Calculated properties

formula  symmetry  system  functional  calculated band gap Eg [eV]  experiment
RuOCl2  Immm  sheet, 3 layers  LDA  0.00  -
CdSe  -  thin (10-10)-oriented layer, ~15 Å thick, outermost Se replaced by Te  PBE0@PBE  1.96  -
Fe2RhCo(110)  P4/mmm, #123  d_slab = 4.1 Å  PW91  0.00  -
monoclinic HfO2  P21/c  (001) surface, 10.5 Å film  HSE06@PBE  6.10  bulk HfO2 (monoclinic, P21/c): band gap 6.0 eV (approximate)
Zr2Se3Te  Cm  sheet, 1 layer  LDA  0.00  -
Ga3PAs2(10-10)  P63mc, #186  d_slab = 3.4 Å  r²SCAN+D3(BJ)  2.20  -
Na3As-type Li3P  -  -  PBE  0.73  -
Al2NP(11-20)  R3m, #160  d_slab = 6.9 Å  PBEsol  1.32  -